NaCl-type MnN was studied in DFT-r2SCAN, where its vibrational free energy (50 K) equals 60 meV/atom, its vibrational free energy (100 K) equals 59 meV/atom, its vibrational free energy (200 K) equals 51 meV/atom, its vibrational free energy (298 K) equals 36 meV/atom, its vibrational free energy (600 K) equals -48 meV/atom and its vibrational free energy (1000 K) equals -217 meV/atom.
Within DFT-r2SCAN, SmMoO₄Cl [#12] is found to have a vibrational free energy (50 K) of 61 meV/atom, a vibrational free energy (100 K) of 58 meV/atom, a vibrational free energy (200 K) of 44 meV/atom, a vibrational free energy (298 K) of 22 meV/atom, a vibrational free energy (600 K) of -84 meV/atom and a vibrational free energy (1000 K) of -279 meV/atom.
RbVCl₃ [#194] was studied in r²SCAN+U+rVV10, where its vibrational free energy (50 K) equals 28 meV/atom, its vibrational free energy (100 K) equals 23 meV/atom, its vibrational free energy (200 K) equals 0.0 meV/atom, its vibrational free energy (298 K) equals -34 meV/atom, its vibrational free energy (600 K) equals -180 meV/atom and its vibrational free energy (1000 K) equals -433 meV/atom.
Within DFT-r2SCAN, LaHO [#129] is found to have a vibrational free energy (50 K) of 83 meV/atom, a vibrational free energy (100 K) of 81 meV/atom, a vibrational free energy (200 K) of 71 meV/atom, a vibrational free energy (298 K) of 55 meV/atom, a vibrational free energy (600 K) of -28 meV/atom and a vibrational free energy (1000 K) of -190 meV/atom.
Ba₃Al₂P₄ [#62] was studied in r²SCAN+rVV10, where its vibrational free energy (50 K) equals 36 meV/atom, its vibrational free energy (100 K) equals 32 meV/atom, its vibrational free energy (200 K) equals 13 meV/atom, its vibrational free energy (298 K) equals -16 meV/atom, its vibrational free energy (600 K) equals -147 meV/atom and its vibrational free energy (1000 K) equals -379 meV/atom.
Within DFT-r2SCAN, Gd₂GeO₅ [#62] is found to have a vibrational free energy (50 K) of 63 meV/atom, a vibrational free energy (100 K) of 61 meV/atom, a vibrational free energy (200 K) of 51 meV/atom, a vibrational free energy (298 K) of 34 meV/atom, a vibrational free energy (600 K) of -57 meV/atom and a vibrational free energy (1000 K) of -233 meV/atom.
SrCaAg₂P₂ [#164] was studied in DFT-r2SCAN, where its vibrational free energy (50 K) equals 27 meV/atom, its vibrational free energy (100 K) equals 22 meV/atom, its vibrational free energy (200 K) equals 0.0 meV/atom, its vibrational free energy (298 K) equals -33 meV/atom, its vibrational free energy (600 K) equals -178 meV/atom and its vibrational free energy (1000 K) equals -430 meV/atom.
Sc₂Te₃ [#12] was studied in r²SCAN+rVV10, where its vibrational free energy (50 K) equals 24 meV/atom, its vibrational free energy (100 K) equals 18 meV/atom, its vibrational free energy (200 K) equals -6 meV/atom, its vibrational free energy (298 K) equals -41 meV/atom, its vibrational free energy (600 K) equals -194 meV/atom and its vibrational free energy (1000 K) equals -457 meV/atom.
Within r²SCAN+rVV10, CaMgTe₂ [#166] is found to have a vibrational free energy (50 K) of 23 meV/atom, a vibrational free energy (100 K) of 18 meV/atom, a vibrational free energy (200 K) of -7 meV/atom, a vibrational free energy (298 K) of -43 meV/atom, a vibrational free energy (600 K) of -197 meV/atom and a vibrational free energy (1000 K) of -460 meV/atom.
Within r²SCAN+U, double perovskite Y₂NiRuO₆ is found to have a vibrational free energy (50 K) of 63 meV/atom, a vibrational free energy (100 K) of 62 meV/atom, a vibrational free energy (200 K) of 53 meV/atom, a vibrational free energy (298 K) of 37 meV/atom, a vibrational free energy (600 K) of -50 meV/atom and a vibrational free energy (1000 K) of -221 meV/atom.
Within r²SCAN+rVV10, Sr₂CaSe₃ [#164] is found to have a vibrational free energy (50 K) of 24 meV/atom, a vibrational free energy (100 K) of 19 meV/atom, a vibrational free energy (200 K) of -4 meV/atom, a vibrational free energy (298 K) of -38 meV/atom, a vibrational free energy (600 K) of -188 meV/atom and a vibrational free energy (1000 K) of -446 meV/atom.
Within r²SCAN+rVV10, Cd(H₂PO₄)₂·2H₂O [#14] is found to have a vibrational free energy (50 K) of 171 meV/atom, a vibrational free energy (100 K) of 170 meV/atom, a vibrational free energy (200 K) of 163 meV/atom, a vibrational free energy (298 K) of 151 meV/atom, a vibrational free energy (600 K) of 92 meV/atom and a vibrational free energy (1000 K) of -29 meV/atom.
MnAu₄ [#87] was studied in DFT-r2SCAN, where its vibrational free energy (50 K) equals 17 meV/atom, its vibrational free energy (100 K) equals 9 meV/atom, its vibrational free energy (200 K) equals -21 meV/atom, its vibrational free energy (298 K) equals -63 meV/atom, its vibrational free energy (600 K) equals -237 meV/atom and its vibrational free energy (1000 K) equals -528 meV/atom.
AgSnF6 [P-1] was studied in DFT-r2SCAN, where its vibrational free energy (50 K) equals 48 meV/atom, its vibrational free energy (100 K) equals 45 meV/atom, its vibrational free energy (200 K) equals 30 meV/atom, its vibrational free energy (298 K) equals 5 meV/atom, its vibrational free energy (600 K) equals -109 meV/atom and its vibrational free energy (1000 K) equals -317 meV/atom.
Heusler YAu₂In [#225] was studied in DFT-r2SCAN, where its vibrational free energy (50 K) equals 14 meV/atom, its vibrational free energy (100 K) equals 4 meV/atom, its vibrational free energy (200 K) equals -31 meV/atom, its vibrational free energy (298 K) equals -78 meV/atom, its vibrational free energy (600 K) equals -266 meV/atom and its vibrational free energy (1000 K) equals -576 meV/atom.
BiSbTe₃ [#160] was studied in r²SCAN+rVV10, where its vibrational free energy (50 K) equals 14 meV/atom, its vibrational free energy (100 K) equals 4 meV/atom, its vibrational free energy (200 K) equals -30 meV/atom, its vibrational free energy (298 K) equals -76 meV/atom, its vibrational free energy (600 K) equals -262 meV/atom and its vibrational free energy (1000 K) equals -569 meV/atom.
KBrF4 [I4/mcm] was studied in DFT-r2SCAN, where its vibrational free energy (50 K) equals 40 meV/atom, its vibrational free energy (100 K) equals 36 meV/atom, its vibrational free energy (200 K) equals 17 meV/atom, its vibrational free energy (298 K) equals -11 meV/atom, its vibrational free energy (600 K) equals -139 meV/atom and its vibrational free energy (1000 K) equals -366 meV/atom.
Within DFT-r2SCAN, Ba₃ScIrO₆ [#167] is found to have a vibrational free energy (50 K) of 52 meV/atom, a vibrational free energy (100 K) of 50 meV/atom, a vibrational free energy (200 K) of 37 meV/atom, a vibrational free energy (298 K) of 16 meV/atom, a vibrational free energy (600 K) of -87 meV/atom and a vibrational free energy (1000 K) of -282 meV/atom.
EuCl₃·6H₂O [#13] was studied in r²SCAN+rVV10, where its vibrational free energy (50 K) equals 190 meV/atom, its vibrational free energy (100 K) equals 188 meV/atom, its vibrational free energy (200 K) equals 179 meV/atom, its vibrational free energy (298 K) equals 164 meV/atom, its vibrational free energy (600 K) equals 92 meV/atom and its vibrational free energy (1000 K) equals -47 meV/atom.
Within DFT-r2SCAN, DyNiP [#194] is found to have a vibrational free energy (50 K) of 36 meV/atom, a vibrational free energy (100 K) of 32 meV/atom, a vibrational free energy (200 K) of 15 meV/atom, a vibrational free energy (298 K) of -12 meV/atom, a vibrational free energy (600 K) of -139 meV/atom and a vibrational free energy (1000 K) of -365 meV/atom.
fingerite (Cu₁₁V₆O₂₆) was studied in DFT-r2SCAN, where its vibrational free energy (50 K) equals 68 meV/atom, its vibrational free energy (100 K) equals 67 meV/atom, its vibrational free energy (200 K) equals 57 meV/atom, its vibrational free energy (298 K) equals 40 meV/atom, its vibrational free energy (600 K) equals -47 meV/atom and its vibrational free energy (1000 K) equals -218 meV/atom.
Within r²SCAN+rVV10, C6H3Li2N3O7 [P21] is found to have a vibrational free energy (50 K) of 149 meV/atom, a vibrational free energy (100 K) of 147 meV/atom, a vibrational free energy (200 K) of 140 meV/atom, a vibrational free energy (298 K) of 129 meV/atom, a vibrational free energy (600 K) of 69 meV/atom and a vibrational free energy (1000 K) of -52 meV/atom.
Al₆C₃N₂ [#166] was studied in DFT-r2SCAN, where its vibrational free energy (50 K) equals 90 meV/atom, its vibrational free energy (100 K) equals 90 meV/atom, its vibrational free energy (200 K) equals 86 meV/atom, its vibrational free energy (298 K) equals 77 meV/atom, its vibrational free energy (600 K) equals 17 meV/atom and its vibrational free energy (1000 K) equals -114 meV/atom.
Nb₂Co₇ [#69] was studied in DFT-r2SCAN, where its vibrational free energy (50 K) equals 35 meV/atom, its vibrational free energy (100 K) equals 32 meV/atom, its vibrational free energy (200 K) equals 16 meV/atom, its vibrational free energy (298 K) equals -10 meV/atom, its vibrational free energy (600 K) equals -133 meV/atom and its vibrational free energy (1000 K) equals -356 meV/atom.